Calculated properties

Task: estimate the ωB97X-D3(BJ) result for gaseous HfCp2Me2 (name: bis(cyclopentadienyl)dimethylhafnium).
Answer: distance from the Hf centre to the nearest ligand C atom 2.255 Å, maximum Hf–C distance (central atom to ligand) 2.530 Å, bond angle ∠(C–Hf–C) 97 deg, C–Hf–Cp(centroid) 106 deg and angle at Hf between the Cp ring centers 132 deg